DFT results

Within r2SCAN+rVV10, rock-salt MgO (100) grown on cubic VN (100) (remark: carriers leaked into the film; an idealized interface; this method failed its lab check) is found to have a clamped-ion interfacial 1/C of 1.2 m²/F and an extra SiO₂-equivalent thickness with electronic screening only of 0.4 Å.

Within r2SCAN+rVV10, c-BN (110) grown on 1L HfS2 (remark: an idealized interface; this method failed its lab check) is found to have a clamped-ion interfacial 1/C of 12.1 m²/F and an extra SiO₂-equivalent thickness with electronic screening only of 4.2 Å.

Within r2SCAN+rVV10, tetragonal Zr3GeO8 (001) grown on bcc Ta (100) (remark: an idealized interface; this method failed its lab check) is found to have a clamped-ion interfacial 1/C of -2.5 m²/F and an extra SiO₂-equivalent thickness with electronic screening only of -0.9 Å.

tetragonal LaOCl (001) grown on hexagonal MoN (10-10) was studied in r2SCAN+rVV10 (remark: an idealized interface; this method failed its lab check), where its clamped-ion interfacial 1/C equals 0.2 m²/F and its extra SiO₂-equivalent thickness with electronic screening only equals 0.1 Å.

Within r2SCAN+rVV10, tetragonal ZrO2 (001) grown on 1L MoTe2 (remark: an idealized interface; this method failed its lab check) is found to have a clamped-ion interfacial 1/C of 11.3 m²/F and an extra SiO₂-equivalent thickness with electronic screening only of 3.9 Å.

Within r2SCAN+rVV10, Pn-3m SiC2N4(111), distorted by relaxation, on P63/mmc Co(10-10) (remark: an idealized interface; this method failed its lab check) is found to have a clamped-ion interfacial 1/C of -4.0 m²/F and an extra SiO₂-equivalent thickness with electronic screening only of -1.4 Å.

monoclinic Ta2O5 (100) grown on hexagonal MoN (11-20) was studied in r2SCAN+rVV10 (remark: an idealized interface; this method failed its lab check), where its clamped-ion interfacial 1/C equals -0.3 m²/F and its extra SiO₂-equivalent thickness with electronic screening only equals -0.1 Å.

orthorhombic LaScO3 (100) grown on rutile IrO2 (100) was studied in r2SCAN+rVV10 (remark: an idealized interface; this method failed its lab check), where its clamped-ion interfacial 1/C equals 0.9 m²/F and its extra SiO₂-equivalent thickness with electronic screening only equals 0.3 Å.